First-principles data

With r2SCAN+rVV10, we obtain for Sc₃Te₂Se₂ (space group C2/m) a mean atomic volume of 25.6 A^3/atom.